DFT-PBEsol run on Rh4Co (C2/m), (001) surface, 11.2 Å film finished: mean NN distance = 2.530 Å, vertical distance between the film's topmost and bottommost nuclei = 9.603 Å, shortest interatomic contact = 2.489 Å
DFT-r2SCAN run on magnesium manganese phosphide (MgMnP) (P4/nmm), (100) face, 7.4 Å thick film finished: mean NN distance = 2.450 Å, vertical distance between the film's topmost and bottommost nuclei = 5.823 Å, shortest interatomic contact = 2.327 Å
DFT-r2SCAN run on intermetallic Zr3Rh2PdAl3(10-10) slab (P-62m), 12.3 Å thick film finished: mean NN distance = 2.633 Å, vertical distance between the film's topmost and bottommost nuclei = 10.78 Å, shortest interatomic contact = 2.539 Å
r2SCAN+D3(BJ) run on Nb2CSTe (P3m1), nanosheet, 3-layer stack finished: mean NN distance = 2.407 Å, distance between the outermost atomic planes = 24.25 Å, mean interlayer distance = 9.138 Å
DFT-r2SCAN run on intermetallic Ca5Pd2(001) slab (C2/c), 7.6 Å thick film finished: mean NN distance = 2.867 Å, vertical distance between the film's topmost and bottommost nuclei = 6.285 Å, shortest interatomic contact = 2.753 Å
DFT-r2SCAN run on Pt3GeBi5(10-10) slab (P31m), 11.4 Å thick film finished: mean NN distance = 2.613 Å, vertical distance between the film's topmost and bottommost nuclei = 9.673 Å, shortest interatomic contact = 2.418 Å
DFT-r2SCAN run on Hf2CN (P4/nmm), (110) surface, 9.1 Å film finished: mean NN distance = 2.196 Å, vertical distance between the film's topmost and bottommost nuclei = 7.024 Å, shortest interatomic contact = 2.096 Å
DFT-PBEsol run on intermetallic DyAl3, slab cut parallel to the (111) plane, ~7 Å thick, outermost Dy replaced by Sc finished: mean NN distance = 2.852 Å, distance between the outermost atomic planes = 4.897 Å, first-neighbor distance from a substitutional site to the film's host atoms = 2.865 Å
DFT-PBEsol run on gold gallium antimonide (Au2GaSb) (I-42d), (110) face, 11.2 Å thick film finished: mean NN distance = 2.594 Å, vertical distance between the film's topmost and bottommost nuclei = 10.72 Å, shortest interatomic contact = 2.477 Å
DFT-r2SCAN run on intermetallic TaW5(100) slab (C2/m), 9.5 Å thick film finished: mean NN distance = 2.672 Å, vertical distance between the film's topmost and bottommost nuclei = 7.783 Å, shortest interatomic contact = 2.590 Å
DFT-HSE06 run on lanthanum scandate (LaScO3) (P-6m2), (11-20) face, 11.9 Å thick film finished: mean NN distance = 2.136 Å, vertical distance between the film's topmost and bottommost nuclei = 11.60 Å, shortest interatomic contact = 1.891 Å
DFT-PBEsol run on PbSbO2I, slab cut parallel to the (110) plane, thickness: approx. 11 Å, indexing: ordered cell, substitution: Cl for outermost I finished: mean NN distance = 2.289 Å, distance between the outermost atomic planes = 11.10 Å, first-neighbor distance from a substitutional site to the film's host atoms = 2.687 Å
DFT-r2SCAN run on zirconium rhodium germanide (ZrRhGe) (Pnma), (010) face, 8.0 Å thick film finished: mean NN distance = 2.506 Å, vertical distance between the film's topmost and bottommost nuclei = 6.723 Å, shortest interatomic contact = 2.387 Å
DFT-r2SCAN run on intermetallic Ca3Cu2Al7(100) slab (C2/m), 13.5 Å thick film finished: mean NN distance = 2.688 Å, vertical distance between the film's topmost and bottommost nuclei = 11.97 Å, shortest interatomic contact = 2.397 Å
DFT-HSE06 run on MgMnF4 (C2/c), (110) surface, 9.2 Å film finished: mean NN distance = 1.996 Å, vertical distance between the film's topmost and bottommost nuclei = 8.329 Å, shortest interatomic contact = 1.966 Å
DFT-r2SCAN run on Sr2ZnGeN(010) slab (P21/m), 9.4 Å thick film finished: mean NN distance = 2.239 Å, vertical distance between the film's topmost and bottommost nuclei = 7.651 Å, shortest interatomic contact = 1.829 Å
DFT-r2SCAN run on KCrOsO6 (P312), (11-20) surface, 5.1 Å film (remark: not the ground state) finished: mean NN distance = 1.842 Å, vertical distance between the film's topmost and bottommost nuclei = 6.098 Å, shortest interatomic contact = 1.573 Å
DFT-r2SCAN run on AuAg4 (I4/m), (110) surface, 9.1 Å film finished: mean NN distance = 2.819 Å, vertical distance between the film's topmost and bottommost nuclei = 7.956 Å, shortest interatomic contact = 2.780 Å
DFT-r2SCAN run on TiPt2Cu (P4/mmm), (110) surface, 9.1 Å film finished: mean NN distance = 2.604 Å, vertical distance between the film's topmost and bottommost nuclei = 7.103 Å, shortest interatomic contact = 2.557 Å
DFT-HSE06 run on strontium vanadium nitride (Sr2VN3) (C2/c), (001) face, 12.2 Å thick film finished: mean NN distance = 2.031 Å, vertical distance between the film's topmost and bottommost nuclei = 10.92 Å, shortest interatomic contact = 1.694 Å
DFT-PBEsol run on Zr3Ti2Zn, (110) film, about 9 Å thick, with V for the outermost Ti finished: mean NN distance = 2.778 Å, distance between the outermost atomic planes = 6.540 Å, first-neighbor distance from a substitutional site to the film's host atoms = 2.701 Å
DFT-PBEsol run on intermetallic VZnGa2, slab cut parallel to the (100) plane, ~9 Å thick, outermost V replaced by Mo finished: mean NN distance = 2.564 Å, distance between the outermost atomic planes = 7.567 Å, first-neighbor distance from a substitutional site to the film's host atoms = 2.522 Å
DFT-PBEsol run on intermetallic Be2Re(10-10) slab (P63/mmc), 7.5 Å thick film finished: mean NN distance = 2.245 Å, vertical distance between the film's topmost and bottommost nuclei = 6.389 Å, shortest interatomic contact = 2.064 Å
DFT-PBEsol run on intermetallic Co2NiCu(11-20) slab (P3m1), 6.2 Å thick film finished: mean NN distance = 2.372 Å, vertical distance between the film's topmost and bottommost nuclei = 4.900 Å, shortest interatomic contact = 2.340 Å